Simulation summary

clean cobalt (0001) surface, MoCl5 adsorbed on a full inhibitor layer of acetylacetone (enol) (bound by Hacac → C5H7O2* + ½ H2; 2.7 per nm²), simulation cell cross-section 1.47 nm²
functional: transition-state theory on rev-vdW-DF2//r²SCAN+rVV10
remark: not checked against measurements; each molecule is taken to wait as the bound ion; the adsorbed precursor is ionized, so this holds only at about one per cell; the inhibitors move aside, over an unknown barrier; with estimated vibrations
Arrhenius Ea for molecular desorption at 400 °C: 1.03 eV
log10 of the rate coefficient for molecular desorption in s⁻¹ at 250 °C: 6.9
log10 of the rate coefficient for molecular desorption in s⁻¹ at 400 °C: 9.1
log10 of the rate coefficient for molecular desorption in s⁻¹ at 550 °C: 10.5

clean molybdenum (110) surface, MoCl5 adsorbed on a full inhibitor layer of acetone (bound by acetone → C3H5O* + ½ H2; 4.6 per nm²), less one molecule per cell,, simulation cell cross-section 1.54 nm²
functional: transition-state theory on rev-vdW-DF2//r²SCAN+rVV10
remark: not checked against measurements; the inhibitors move aside, over an unknown barrier; with estimated vibrations
Arrhenius Ea for molecular desorption at 400 °C: 4.12 eV
log10 of the rate coefficient for molecular desorption in s⁻¹ at 250 °C: -21.7
log10 of the rate coefficient for molecular desorption in s⁻¹ at 400 °C: -12.8
log10 of the rate coefficient for molecular desorption in s⁻¹ at 550 °C: -7.2